Within TPSS, V2Ru3 (I4/mmm, no. 139) is found to have a DOS within ~0.2 eV of E_F of 0.832 states/eV per atom.